Simulation summary

[r2SCAN] O24Sc11Ta3 [P1]: formation energy from the elements = -3.67 eV/atom